crystal  system  functional  remark  result
scandium solute at the Σ11[1-10](113) symmetrical tilt grain boundary in face-centered cubic rhodium  areal solute density 1/0.84 nm⁻²  r²SCAN  only its sign was checked against measurements  Rice-Wang change in the work of separation per solute atom (negative if embrittling) (solute at its most stable site on either fracture surface) -0.32 eV; change in the work of separation per area (solute at its most stable site on either fracture surface) -0.06 J/m²
Ru-doped Σ11 (332)[1-10] symmetric tilt grain boundary in bcc Mo  areal solute density 1/0.93 nm⁻²  RPBE  only its sign in r2SCAN was checked against measurements  Rice-Wang change in the work of separation per solute atom (negative if embrittling) (solute at its most stable site on either fracture surface) 0.42 eV
Ag at the fcc Cu Σ13 (431)[-111] symmetric tilt boundary  areal solute density 1/0.98 nm⁻²  GGA-PBEsol  only its sign in r2SCAN was checked against measurements  Rice-Wang change in the work of separation per solute atom (negative if embrittling) (solute left where the cleavage finds it) 0.08 eV
P solute atom at the Σ3 (111) symmetric tilt grain boundary about [1-10] in fcc Ir  areal solute density 1/0.77 nm⁻²  GGA-PBEsol  only its sign in r2SCAN was checked against measurements  Rice-Wang change in the work of separation per solute atom (negative if embrittling) (solute left where the cleavage finds it) -1.20 eV